Computed values

With GGA-PBEsol, we obtain for the band of the symmetric C-H stretch of CH3 bonded to N (the higher in wavenumber of 2 such; 2 modes per cell) at the reacting site after the step SiMe2(NMe2)2 → SiMe2(NMe2)* + NMe2* on (-111)-oriented monoclinic HfO2 with a bare surface (simulation cell of 1.3 nm²) (remark: not checked against measurements; the product may have lower forms; rough, from few k-points) an infrared intensity (per cell, summed over both in-plane directions) of 39 km/mol. Calculations on the homogeneous gas-phase protolytic reaction between WO2ClI and HI producing WO2I2 and HCl with ωB97X-D3(BJ) yield a W-I distance (new bond in the first product) of 2.58 Å, a W-I Mayer bond order (new bond in the first product) of 1.13, a Hirshfeld charge on the W in the first product of 0.63 e, a H-Cl distance (new bond in the second product) of 1.28 Å and a H-Cl Mayer bond order (new bond in the second product) of 0.99. With r2SCAN on HSE06 geometries, we obtain for C on O's site next to Ge on Al's site in alpha-Al2O3 (space group R-3c) (charge +1, spin 1, about C1 symmetry, nucleus: Al with 5 O at 1.84 to 1.97 Å and 1 C at 1.98 Å, 1.98 Å from the atom with the most spin) (remark: the isotropic part lacks core polarization) an isotropic ²⁷Al hyperfine coupling a of 12.5 MHz and an axial ²⁷Al hyperfine coupling b (A∥ = a + 2b) of 4.77 MHz. Calculations on the reaction O-AlMe(OH)* + H2O → O-Al(OH)2* + CH4 (co-reactant's ligand exchange; following O-H* + AlMe3 → O-AlMe2* + CH4 and then O-AlMe2* + H2O → O-AlMe(OH)* + CH4; the grafted Al is bonded to one O and one OH of the surface) on α-cristobalite SiO2(101) surface with 4.9 single silanol groups/nm² (simulation cell of area 1.63 nm²) with HSE06-D3(BJ)//r2SCAN+rVV10 with a CCSD(T) cluster correction (remark: not checked against measurements) yield a reaction energy (from the separated reactants to the separated products) of -1.39 eV, a reaction energy (from the separated reactants to the adsorbed products, before desorption) of -1.55 eV and a desorption energy of the gaseous product of 0.16 eV. With RPBE at r2SCAN's lattice, we obtain for interstitial H paired with interstitial H in ordered Hf0.5Zr0.5O2 (space group Pc, No. 7) (polar orthorhombic phase, Hf and Zr in alternate (001) planes, charge -2, C1 symmetry, local vibrational mode: the 3rd highest of 6) a harmonic wavenumber (96-site cell, one k-point) of 1340 cm-1. Calculations on interstitial B paired with interstitial C in Ru (space group P63/mmc, No. 194) (supercell size: 96 sites) with r²SCAN yield a B-C distance (in the most stable configuration found) of 4.28 Å. With HSE, we obtain for a vacant N site near the interface of SiO2 on both polar faces of GaN (0.7 Å into the GaN from interface 2, the N face, (000-1), of GaN against SiO2, at a site bonded to 3 Ga + 1 Si, Fermi level at the VBM of GaN, against N2 molecules) (remark: one site in one model; the defect moves or rebonds away from this site; not checked against measurements) a formation energy (charge +2) of -0.32 eV and a formation energy (charge +1) of -0.02 eV. With RPBE, we obtain for Co diffusion along the coincidence interface of Cu(111) with C-terminated 3C-SiC(-1-1-1) (lattices matched 13:9 by surface cells, in-plane rotation 13.9°, SiC lattice strained to fit by -1.4% and -1.4%) (remark: the same calculation in r2SCAN missed its lab check; an idealized interface) a segregation energy from its most stable site in bulk Cu (negative if bound) of -0.16 eV. Calculations on gaseous As(NHMe)3 (name: tris(methylamino)arsine) with binary-encounter-Bethe (BEB) theory on G0W0 levels//ωB97X-D3(BJ) (remark: not checked against measurements) yield a total electron-impact ionization cross section at 10 eV of 0.527 Å², a total electron-impact ionization cross section at 12 eV of 1.60 Å², a total electron-impact ionization cross section at 15 eV of 3.75 Å², a total electron-impact ionization cross section at 20 eV of 8.43 Å², a total electron-impact ionization cross section at 30 eV of 15.1 Å² and a total electron-impact ionization cross section at 50 eV of 20.5 Å². With r2SCAN on HSE06 geometries, we obtain for Rh on the Si site in β-Si3N4 (charge 0, spin 1/2, about Cs symmetry, nucleus: Si with 4 N at 1.71 to 1.75 Å, 2.96 Å from the atom with the most spin, mean of 2 alike) (remark: the isotropic part lacks core polarization) an isotropic ²⁹Si hyperfine coupling a of -8.10 MHz and an axial ²⁹Si hyperfine coupling b (A∥ = a + 2b) of -0.87 MHz. Calculations on a Zn atom (neighbours O at 1.94, 2.01 and 2.03 Å; H at 1.62 Å; nearest metal Ga at 2.92 Å; 1.57 Å from the defect) at an O vacancy holding one H (charge +1; as H on metal; the missing O was bonded to 2 Ga and 1 Zn; nearest metals Zn at 1.6 Å, Ga at 1.7 Å, Ga at 3.1 Å, Ga at 3.1 Å and Ga at 3.3 Å) in amorphous In-Ga-Zn oxide (In:Ga:Zn = 1:4:1) with HSE06 ΔSCF on r2SCAN geometries (remark: not checked against measurements; a learned potential made the glass; without the cell's charged background, about 0.2 eV higher per unit of positive charge) yield a core-level Zn 2p binding-energy shift (relative to its element's mean in the defect-free film) of 0.22 eV. With G0W0@ωB97X-D3(BJ)//ωB97X-D3(BJ), we obtain for gaseous CuCl(SMe2) (name: chloro(dimethyl sulfide)copper) (remark: not checked against measurements) a binding energy of occupied level 7 (counted from the highest, with levels of like energy grouped) of 11.8 eV, a binding energy of occupied level 8 (counted from the highest, with levels of like energy grouped) of 13.5 eV, a binding energy of occupied level 9 (counted from the highest, with levels of like energy grouped) of 14.3 eV, a binding energy of occupied level 10 (counted from the highest, with levels of like energy grouped) of 15.7 eV, a binding energy of occupied level 11 (counted from the highest, with levels of like energy grouped) of 16.1 eV and a binding energy of occupied level 12 (counted from the highest, with levels of like energy grouped) of 16.7 eV. With harmonic transition-state theory on r2SCAN+rVV10//rev-vdW-DF2, we obtain for the reaction Co(EtCp)2* → Co(cyclo[C(CHCH3)CHCHCHCH])(EtCp)* + H* on Si-terminated CoSi2(111) precovered with 4.7 I per nm² (A = 1.49 nm²) (remark: the same calculation in rev-vdW-DF2 missed its lab check on clean surfaces' barriers; includes a transfer of charge that depends on the cell, and is probably overstated; may be too fast, as any rise to the separated fragments isn't counted) a log10 of the forward rate constant in s⁻¹ (200 °C) of 2.4, a log10 of the forward rate constant in s⁻¹ (300 °C) of 4.3 and a log10 of the forward rate constant in s⁻¹ (400 °C) of 5.6. With harmonic transition-state theory on RPBE//rev-vdW-DF2, we obtain for the dissociation of adsorbed N2O to adsorbed N2 and O on Ir(111) with 3.1 preadsorbed acetylacetonate ligands per nm² (1.61 nm² cell, acac: acetylacetonate) (remark: an adsorbed state may be short-lived; the layer has a lower arrangement that the search missed; the search may have missed a lower arrangement of the layer; the reactant is unbound in this method, so this means little) a log10 of the forward rate constant in s⁻¹ (200 °C) of 12.7, a log10 of the forward rate constant in s⁻¹ (300 °C) of 12.8 and a log10 of the forward rate constant in s⁻¹ (400 °C) of 12.8. With HSE, we obtain for Li on the Zn site paired with S on the O site in ZnO (charge 0, spin 1/2, about Cs symmetry, nucleus: Li with 3 O at 1.87 to 1.88 Å and 1 S at 2.43 Å, part of the defect, 2.43 Å from the atom with the most spin) (remark: this charge is never the stable one) an isotropic ⁷Li hyperfine coupling a of -4.69 MHz, an axial ⁷Li hyperfine coupling b (A∥ = a + 2b) of 2.07 MHz, a quadrupole coupling eQVzz/h of ⁷Li of -0.39 MHz, a field-gradient asymmetry η of 0.03, a net spin on the atom (in its Voronoi cell) of 0.029 electrons and a net s spin on the atom (in its PAW sphere) of -0.001 electrons. With LAK on r2SCAN geometries, we obtain for an O atom (bonded to 3 Ga at 1.81 to 1.94 Å) in Ga2O3 in the amorphous state (pristine, quenched model 5) (remark: such values missed their lab check; a learned potential made the glass) a quadrupole coupling C_Q of ¹⁷O of -5.42 MHz.